First-principles data

cesium copper mercury bromide (Cs2CuHgBr6) in I4/mmm, No. 139 by r2SCAN+rVV10 => minimum Cu–Br interatomic distance 2.43 Å, minimum Hg–Br interatomic distance 2.51 Å, minimum Cs–Br interatomic distance 3.86 Å